Crystal & Case & Theory & Remark & Result \\
\hline
amorphous SiO2 with 4.1 OH per nm² & WF6 adsorbed on a full inhibitor layer of bis(dimethylamino)dimethylsilane (bound by SiMe2(NMe2)2 + H* → SiC4H12N* + C2H7N; 2.1 per nm²), less one molecule per cell,, 1.45 nm² cell, gas at 10 Pa & transition-state theory on r²SCAN+rVV10 & not checked against measurements; one patch of a glass that a learned potential made; the reference layer relaxed to a lower form; the slab has a lower form; with estimated vibrations & log10 of the equilibrium site occupancy (fraction of sites) by the intact molecule at 400 °C, neglecting reactions -9.1 \\
a-Si$_{3}$N$_{4}$ with an areal density of 4.3 per nm² for NH$_{2}$ and 4.3 per nm² for NH & HfCl4 adsorbed on a full inhibitor layer of trichloro(propyl)silane (bound by Si(nPr)Cl3 + H* → SiC3H7Cl2* + HCl; 2.6 per nm²), less one molecule per cell,, lateral cell area 1.16 nm², under 10 Pa of gas & transition-state theory on HSE06-D3(BJ)//r²SCAN+rVV10 & not checked against measurements; one patch of a glass that a learned potential made; the slab has a lower form; with estimated vibrations & log10 of the equilibrium site occupancy (fraction of sites) by the intact molecule at 250 °C, neglecting reactions -8.4 \\